Simulation summary

rev-vdW-DF2 predicts that the band of the bend of OH bonded to Hf (2 modes per cell) at the reacting site before the step Hf-O-H* + Zr(NMe2)4 → Hf-O-Zr(NMe2)3* + HNMe2 (earlier: HfCl4 binds at O-H and loses Cl as HCl, then H2O replaces the grafted group's Cl with OH, releasing HCl (three times)) on α-cristobalite SiO2(101) with 4.9 single silanols per nm² (1.6 nm² cell) (remark: such values missed their lab check in r2SCAN+rVV10; less sure, as it couples to atoms that were held) has a harmonic wavenumber (intensity-weighted mean) of 636 cm-1.